DFT results

1. ordered ZnTe$_{0.5}$S$_{0.5}$ (space group P-4m2, No. 115): DFT (PBE) mean atomic volume 24.6 A^3/atom
2. Ag$_{2}$ZnSiSO$_{3}$ (space group Pc, No. 7): MACE-MPA-0+D3(BJ) (machine-learned potential) elastic Debye temperature θ$_{D}$ 242.6 K